First-principles data

When AuZn (P6_3/mmc, No. 194) is calculated with AM05, the theoretical band gap is 0.00 eV. In experiments on AuZn (CsCl type, Pm-3m), the band gap is 0 eV (a metal, no gap).
When ordered Sc0.75In0.25N (R-3m, No. 166) (-1.5% [0001] uniaxial strain) is calculated with PBEsol, the mean transverse strain is 0.307 %.
We ran PBEsol on MoB2 (P63/mmc) (+3% biaxial strain in the (11-20) plane) and found that its theoretical band gap is 0.00 eV. Measurements on unstrained MoB2 (hexagonal, P6/mmm) find a band gap of 0 eV (metallic, no gap).
When NaBiHf2O6 (P4/mmm, No. 123) (under 10 GPa pressure) is calculated with r2SCAN, the change in volume is -4.864 %.